Compound  Symmetry  Case  Functional  Remark  Result
amorphous InGaZnO4 of low density (4.75 g/cm³)  -  O atom (bonded to 2 In and 2 Zn; 3.17 Å from the defect) at an O vacancy (charge +2; the missing O was bonded to 2 In, 1 Ga and 1 Zn; nearest metals Ga at 2.1 Å, In at 2.2 Å, In at 2.7 Å, Zn at 2.9 Å and Ga at 3.1 Å)  DFT (r2SCAN)  not checked against measurements; a learned potential made the glass; includes a lasting rearrangement of the glass; without the cell's charged background, about 0.2 eV higher per unit of positive charge; with the core hole its sign may differ  O 1s binding energy shift without final-state effects, relative to the O average in the defect-free film 0.51 eV; initial-state O 1s core-level binding energy shift relative to the same atom in the defect-free structure 0.37 eV
surface reaction NH₂* + O* → NH* + OH* on the Si-terminated TaSi₂(10-12) surface  -  -  harmonic transition-state theory on r²SCAN+rVV10//rev-vdW-DF2  the same calculation in rev-vdW-DF2 missed its lab check on barriers; the surface itself rearranges; the barrier may be too low, as DFT didn't follow the whole path  log10 of the forward reaction rate per site in s⁻¹ at unit coverages and 200 °C 0.9; log10 of the forward reaction rate per site in s⁻¹ at unit coverages and 300 °C 2.9; log10 of the forward reaction rate per site in s⁻¹ at unit coverages and 400 °C 4.4; log10 of the reverse rate coefficient in s⁻¹ per surface site at 300 °C, for unit coverages of the reacting species 6.8
orthorhombic IrIn₃  No. 62  r²SCAN meta-GGA geometry, axes labelled b, a, c from longest to shortest  r²SCAN + Boltzmann transport with a constant mean free path  not checked against measurements  relative resistivity change in a transverse magnetic field (orbital effect, averaged over three axes, B times mean free path of 100 T nm) 3.3 %; relative resistivity change in a transverse magnetic field (orbital effect, averaged over three axes, B times mean free path of 1000 T nm) 76 %; orbital magnetoresistance with field parallel to current (average of three axes, B times mean free path = 100 T nm) 2.3 %; orbital magnetoresistance with field parallel to current (average of three axes, B times mean free path = 1000 T nm) 38 %
gas-phase ion-pair formation e⁻ + MoO2Et → MoO2⁻ + C2H5⁺ + e⁻  -  -  CCSD(T)//ωB97X-D3(BJ)  not checked against measurements; some of this molecule's thresholds have a large triples correction  thermochemical threshold at 0 K 9.18 eV
a-In-Ga-O (cation ratio In:Ga = 3:1)  -  In atom (bonded to 6 O at 2.15 to 2.34 Å), quenched structure 4, no defects  r²SCAN with semicore states  such values missed their lab check, which had only other elements; a learned potential made the glass  ¹¹⁵In C_Q -174 MHz
α-quartz SiO₂  -  Pt interstitial (Ptᵢ), charge 0, atom: O with 2 Si at 1.64 to 1.80 Å and 1 Pt at 2.01 Å, 2.0 Å from the defect  DFT (r2SCAN)  -  ground-state Bader charge of O -1.44 e; defect-induced change in the Bader charge on oxygen 0.18 e
WSSe/WSSe bilayer (AbA BcB, bottom layer Se-W-S, top layer S-W-Se, both read upward)  -  notation starts at the bottom, capitals mark anions, charge added by symmetric dual gating, carriers thermalized at 300 K, structure kept fixed  rev-vdW-DF2  not checked against measurements; rough if the carriers fill a light pocket  Fermi level position with respect to the VBM for 3×10¹³ holes/cm² -89 meV; Fermi level position with respect to the VBM for 1×10¹³ holes/cm² -19 meV; Fermi level position with respect to the VBM for 0.3×10¹³ holes/cm² 23 meV; electron chemical potential referenced to the conduction band minimum (CBM) at n2D = 0.3×10¹³ cm⁻² -80 meV; electron chemical potential referenced to the conduction band minimum (CBM) at n2D = 1×10¹³ cm⁻² -47 meV; electron chemical potential referenced to the conduction band minimum (CBM) at n2D = 3×10¹³ cm⁻² -13 meV
second transition state in the aqueous cleavage of the Si-Si bond of Si(SiH3)2(OH)-SiH3 (a cluster model of silicon) by HF  -  3 further explicit waters, etchant at 1 mol/L, associative path; at this point: Si-Si breaks and 2 H transfers  ωB97M-V/SMD//B3LYP-D4  -  Wiberg bond order between the central Si and the leaving Si 0.06; central Si atomic charge (IAO) 1.10 e; charge of the departing Si atom in the intrinsic atomic orbital basis -0.25 e
trigonal Nb₂N  No. 162  H interstitial migration  DFT (r2SCAN)  not checked against measurements; reaching this path from the most stable site may cost more  activation energy for migration in the (001) plane neglecting zero-point energy 0.52 eV; migration energy Em within the (001) plane including zero-point energy 0.59 eV
gaseous Ni(O2CH)⁻  -  triplet, anion of: (formato)nickel  ωB97X-D3(BJ)  a ground state's spin is unsure  Hirshfeld charge of the nickel atom -0.40 e; Hirshfeld charge on the formato ligand -0.60 e; Hirshfeld spin population on the Ni atom 1.91; Hirshfeld spin population on the formato ligand 0.09
ligand dissociation over Si-terminated CoSi₂(111) (*Co(CH₃N(CH₂)CH₂CH₂N(CH₃)CH₃) → *Co + *CH₃N(CH₂)CH₂CH₂N(CH₃)CH₃)  -  -  RPBE//rev-vdW-DF2  -  transition-state energy relative to the adsorbed reactant 0.85 eV
surface reaction HCOOH* + I* ⟶ HCOO* + HI* on the Mo(110) slab  -  -  r²SCAN+rVV10//rev-vdW-DF2  not checked against measurements  reaction energy with each species adsorbed separately 1.43 eV
the gas-phase dissociative electron attachment e⁻ + TaCl4(dmp) → TaCl3(dmp)⁻ + Cl  -  dmp: 3-dimethylaminopropyl  PBE0-D3(BJ)//ωB97X-D3(BJ)  not checked against measurements  thermochemical threshold at 0 K 2.72 eV
reactant complex of the gas-phase oxidative addition MoCp(CO)(NO) + HI → MoHCpI(CO)(NO)  -  S = 0  ωB97X-D3(BJ)  -  r(I–H) of the scissile bond 1.62 angstrom; I–H Mayer BO (bond cleaved in the reaction) 0.93; separation of the molybdenum and iodine atoms between which the reaction forms a bond 2.70 angstrom; MBO(Mo–I) for the bond formed during the reaction 0.63; separation of the molybdenum and hydrogen atoms between which the reaction forms a bond 3.54 angstrom; MBO(Mo–H) for the bond formed during the reaction 0.02
2H-WSe₂  -  W-site Pt (Pt_W)  hybrid DFT (HSE06)  -  nearest-neighbour Pt–Se distance, charge state +1 2.42 angstrom; displacement of Pt from the lattice site in charge state +1 0.60 angstrom; nearest-neighbour Pt–Se distance, charge state 0 2.43 angstrom; displacement of Pt from the lattice site in charge state 0 0.67 angstrom; nearest-neighbour Pt–Se distance, charge state -1 2.41 angstrom; displacement of Pt from the lattice site in charge state -1 0.68 angstrom
(100)-oriented silicon with 10.2 × 10¹⁴ chlorine atoms/cm² added to its bare p(2×2) asymmetric-dimer surface  -  one impact of a neutral 25 eV Ar atom, incident along the normal, aimed at a point 0.1 Å from the highest Si atom, on a line that passes 1.85 Å from Cl 1.0 Å above the top and 0.10 Å from Si at the top, slab at 0 K  r²SCAN molecular dynamics  not checked against measurements; one trajectory, not a mean  rotational and vibrational kinetic energy of the SiCl2 ejected from the front (as it comes clear) 0.55 eV
single Li atom on unsupported pristine monolayer hexagonal BN at 6% equibiaxial tensile strain  -  adsorbed state, 72-atom supercell of the sheet  r²SCAN+rVV10  -  E_HOMO vs. vacuum level on the side with the atom -2.87 eV; ε_LUMO relative to E_vac on the atom's side -1.98 eV
HfO₂ (polar orthorhombic, No. 29) doped with Sc and Nb on 3.12% and 3.12% of the cation sites respectively  -  no applied stress, random alloy modelled by one Hf₃₀ScNbO₆₄ SQS, single-domain, axis convention: 1 the longest axis, 3 parallel to P on the fluorite-referenced branch  DFT (PBEsol)  not checked against measurements  elastic constant C44 90 GPa; elastic constant C55 91 GPa; elastic constant C66 132 GPa
clean Ru(0001) surface  -  reaction [C4H9S]* + RuCp2 → C5H5* + [C4H9S]Ru(C5H5) (RuCp2 = bis(cyclopentadienyl)ruthenium) at a full inhibitor layer of butanethiol (bound by BuSH → C4H9S* + ½ H2; 5.7 per nm²), less one molecule per cell,, 1.57 nm² surface unit cell  optB88-vdW//r²SCAN+rVV10  not checked against measurements; includes a rearrangement of the surface; the top may be a constrained point on the way into the layer  saddle-point energy relative to the isolated reactants 2.04 eV
fcc Ag Σ5(310)[001] symmetric tilt grain boundary with substitutional Ga  -  GB coverage of one Ga atom per 0.27 nm², uniaxial strain along the GB normal at 0 K with no lateral strain, 40-site bicrystal supercell, shortest dimension 4.1 Å, 13 Å between GBs, zero strain at the solute-free bicrystal length, positive in tension  DFT (r2SCAN)  -  tensile stress at 0% strain 1.0 GPa; tensile stress at 3% strain 3.9 GPa; tensile stress at 6% strain 6.2 GPa; tensile stress at 9% strain 8.1 GPa; tensile stress at 12% strain 9.5 GPa; tensile stress at 13.5% strain 9.9 GPa
bixbyite In₂O₃  No. 206  In-site Y (Y_In), charge +1, spin 1/2, on the In site with 6 O at a mean 2.19 Å, about C2 symmetry, nucleus: In with 6 O at 2.15 to 2.18 Å, 2.15 Å from the atom with the most spin  DD-PBE0 on HSE06 geometries  -  CQ(¹¹⁵In) -79.8 MHz; spin-up minus spin-down electron count in the atom's Voronoi cell -0.012 electrons
neutral aqueous hydrolysis of WO₂(OH)–OWO₂OH (a cluster mimicking WO₃) at the W–O bond  -  hydrolysis in pure H₂O, 3 explicit waters in addition to the reactants  ωB97M-V/C-PCM//B3LYP-D4  this method missed its lab check; the change with temperature is unreliable; the metal has fewer neighbors than in many solids, so may react far more easily than its film; the metal may hold too few waters; ωB97M-V's barriers on metals are below measured ones; forms with a further bridge, which can be much lower, were left out  base-10 logarithm of the per-bond Eyring rate (s⁻¹) in neat water at 80 °C 4.5; base-10 logarithm of the per-bond Eyring rate (s⁻¹) in neat water at 160 °C 5.8
the aqueous conversion of [Ga(C3H6NO2)(H2O)4]²⁺ (octahedral, singlet, ligand bound by 1 amine N and 1 carboxyl O) to [Ga(C3H7NO2)(OH)(H2O)3]²⁺ (octahedral, singlet, ligand bound by 2 carboxyl O, protonated at amine N)  -  balanced by liquid water; ligand, in any protonation state: L-alaninate  ωB97M-V/SMD//B3LYP-D4 with no outer waters  not checked against measurements  ΔG° at 25 °C 15.5 kJ/mol
the gas-phase addition RuO4 + BH3 → RuH(O)3(BH2O)  -  -  r²SCAN-D4 on a saddle from the learned potential OrbMol-v2  not checked against measurements; DFT didn't confirm this saddle  ΔEel(separated reactants → TS) for step 1 of 2 on the singlet potential energy surface -53.7 kJ/mol